compound	system	theory	remark	ground-state Bader charge of Ru [e]	Bader charge of Ru with the core hole (hole charge included) [e]
adsorbate-free Ru(0001)	surface Ru atom (bonded to H and 9 Ru, and to C of the adsorbate; level with the adsorbate-free surface's top heavy atom; one of 2 alike) beside reacted HfCp2Cl2 (split into C10H10ClHf (on Ru) and Cl (on Ru)), coverage 0.99 per nm²	r2SCAN on r2SCAN+rVV10 geometries	other products may be lower	0.00	-0.27